Relaxed structures from a DFT study of As substituting for Si at the Σ3 (112)[1-10] symmetric tilt grain boundary in diamond-cubic Si

They can include metastable forms and reference structures, such as a clean host or a free molecule. Learned potentials proposed many of the starting structures, and made any amorphous part.

A periodic cell (Si224), relaxed in r2SCAN:
224
Lattice="11.549 9.4297 0 -3.8497 9.4297 0 0 0 31.8957" pbc="T T T"
Si -2.78 10.247 0.084
Si 0.858 10.243 0.082
Si 4.92 10.247 0.084
Si 8.557 10.243 0.082
Si 2.887 11.463 0.442
Si 10.586 11.463 0.442
Si -0.959 11.699 0.494
Si 6.74 11.699 0.494
Si 0.894 6.317 1.679
Si 4.879 6.319 1.675
Si -2.187 8.614 1.72
Si 0.267 8.615 1.729
Si 5.512 8.614 1.72
Si 7.966 8.615 1.729
Si 4.744 15.747 1.679
Si 8.729 15.748 1.675
Si -0.966 2.992 2.669
Si 2.889 3.179 2.691
Si 2.888 5.578 2.735
Si 2.884 12.422 2.669
Si 6.739 12.609 2.691
Si 6.738 15.008 2.735
Si -0.965 5.373 2.775
Si 2.884 14.803 2.775
Si 0.988 2.335 3.81
Si 0.935 11.764 3.824
Si 4.838 11.764 3.811
Si 8.634 11.763 3.824
Si -2.81 9.409 3.862
Si 0.878 9.407 3.885
Si 4.889 9.409 3.863
Si 8.577 9.407 3.885
Si 2.894 8.636 4.905
Si 6.744 18.066 4.905
Si -0.968 6.223 4.99
Si 6.731 6.223 4.99
Si 2.889 6.279 4.978
Si 6.739 15.708 4.977
Si -0.979 8.593 5.081
Si 6.721 8.593 5.081
Si 0.965 3.12 6.021
Si 0.957 12.544 6.041
Si 8.656 12.544 6.041
Si 4.815 12.55 6.021
Si 0.97 5.473 6.088
Si 4.801 5.469 6.102
Si 4.82 14.902 6.088
Si 8.651 14.899 6.102
Si -0.954 2.342 7.129
Si -0.974 11.755 7.136
Si 2.896 11.771 7.129
Si 6.725 11.755 7.136
Si 2.906 9.411 7.171
Si 10.606 9.41 7.17
Si -0.984 9.395 7.283
Si 6.715 9.395 7.283
Si 4.805 6.248 8.331
Si 0.967 6.26 8.31
Si 0.984 8.61 8.294
Si 8.684 8.61 8.294
Si 4.817 15.69 8.31
Si 8.654 15.678 8.331
Si -2.911 8.598 8.394
Si 4.788 8.598 8.394
Si -0.948 3.129 9.336
Si 2.871 3.124 9.339
Si 2.902 12.559 9.336
Si 6.721 12.554 9.34
Si -0.954 5.497 9.444
Si 2.896 14.926 9.444
Si 2.876 5.489 9.454
Si 6.726 14.919 9.454
Si 0.959 2.273 10.412
Si 0.964 11.743 10.362
Si 4.809 11.702 10.412
Si 8.663 11.743 10.363
Si 0.978 9.4 10.503
Si 8.677 9.4 10.503
Si -2.898 9.371 10.658
Si 4.801 9.37 10.658
Si -0.932 6.3 11.688
Si 2.853 6.298 11.694
Si 6.767 6.299 11.688
Si 6.703 15.728 11.694
Si -0.888 8.664 11.755
Si 2.815 8.662 11.78
Si 6.812 8.664 11.755
Si 10.515 8.662 11.78
Si 0.96 12.627 12.491
Si 8.66 12.627 12.491
Si 0.959 3.007 12.597
Si 4.809 12.437 12.597
Si 0.959 5.367 12.733
Si 4.811 5.516 12.711
Si 4.809 14.797 12.733
Si 8.661 14.947 12.711
Si 2.962 2.435 13.717
Si 2.807 11.864 13.718
Si 6.812 11.865 13.717
Si 10.506 11.864 13.719
Si -0.275 9.575 13.917
Si 2.19 9.576 13.926
Si 7.425 9.575 13.917
Si 9.889 9.576 13.926
Si 0.959 5.284 15.07
Si 4.809 5.437 15.062
Si 4.808 14.713 15.07
Si 8.659 14.867 15.062
Si -1.012 4.036 15.472
Si 2.93 4.035 15.473
Si 2.838 13.466 15.472
Si 6.78 13.465 15.473
Si -0.862 8.616 16.03
Si 2.776 8.613 16.032
Si 6.837 8.617 16.03
Si 10.475 8.613 16.032
Si 0.955 7.161 16.443
Si 8.655 7.161 16.442
Si -2.891 7.397 16.39
Si 4.809 7.397 16.39
Si -1.033 3.112 17.623
Si 2.952 3.113 17.627
Si 2.816 12.541 17.623
Si 6.801 12.543 17.627
Si -0.271 10.245 17.677
Si 2.184 10.246 17.668
Si 7.428 10.245 17.677
Si 9.883 10.246 17.668
Si 0.956 6.251 18.639
Si 4.812 6.438 18.617
Si 4.806 15.681 18.639
Si 8.661 15.868 18.617
Si 0.958 3.852 18.683
Si 4.811 4.057 18.723
Si 4.807 13.282 18.683
Si 8.661 13.487 18.723
Si -0.939 7.097 19.772
Si 2.858 7.096 19.759
Si 6.761 7.097 19.772
Si -0.882 9.453 19.833
Si 2.806 9.451 19.811
Si 6.818 9.453 19.833
Si 10.506 9.451 19.811
Si 6.707 16.525 19.759
Si 0.952 0.795 20.853
Si 0.957 3.152 20.926
Si 4.801 10.224 20.853
Si 0.964 12.637 20.938
Si 4.806 12.581 20.926
Si 8.664 12.637 20.938
Si 0.975 10.267 21.029
Si 8.674 10.267 21.029
Si 2.876 3.958 22.037
Si -0.96 6.316 21.989
Si 2.881 6.31 21.969
Si 6.739 6.316 21.989
Si 6.725 13.388 22.037
Si 6.73 15.74 21.969
Si -0.955 3.961 22.05
Si 2.894 13.391 22.05
Si 0.97 7.106 23.084
Si 4.8 7.089 23.077
Si 8.669 7.106 23.084
Si -2.91 9.45 23.119
Si 4.789 9.45 23.119
Si 8.649 16.519 23.077
Si 0.98 9.466 23.231
Si 8.679 9.466 23.231
Si -0.988 10.251 24.242
Si 6.711 10.251 24.242
Si -0.959 3.183 24.279
Si 2.878 3.171 24.258
Si 2.907 10.263 24.342
Si 10.606 10.263 24.342
Si 2.891 12.612 24.279
Si 6.728 12.601 24.258
Si 0.975 6.307 25.288
Si 4.794 6.302 25.284
Si 4.824 15.736 25.288
Si 8.643 15.731 25.284
Si 0.97 3.941 25.402
Si 4.799 3.934 25.392
Si 4.819 13.371 25.402
Si 8.649 13.364 25.392
Si -0.968 7.118 26.311
Si 6.731 7.118 26.311
Si 2.886 7.158 26.36
Si 6.736 16.588 26.36
Si -0.982 9.46 26.45
Si 6.718 9.46 26.45
Si 2.894 9.49 26.606
Si 10.594 9.49 26.606
Si 0.992 3.132 27.642
Si 0.928 12.561 27.636
Si 4.842 12.562 27.642
Si 8.627 12.561 27.636
Si -2.819 10.198 27.728
Si 0.884 10.196 27.703
Si 4.88 10.198 27.728
Si 8.583 10.196 27.703
Si -0.965 6.233 28.439
Si 6.734 6.233 28.439
Si 2.886 6.423 28.544
Si 6.736 15.853 28.544
Si -0.966 3.914 28.659
Si 2.886 4.063 28.681
Si 2.884 13.344 28.659
Si 6.736 13.493 28.681
Si -2.811 6.996 29.666
Si 0.883 6.995 29.665
Si 4.888 6.996 29.666
Si 4.733 16.425 29.665
Si -2.194 9.285 29.874
Si 0.27 9.285 29.865
Si 5.505 9.284 29.874
Si 7.97 9.285 29.865
Si -0.964 3.993 31.009
Si 2.887 4.146 31.018
Si 2.886 13.423 31.009
Si 6.737 13.576 31.018
Si 0.915 5.395 31.421
Si 4.857 5.394 31.419
Si 4.765 14.824 31.421
Si 8.707 14.824 31.419
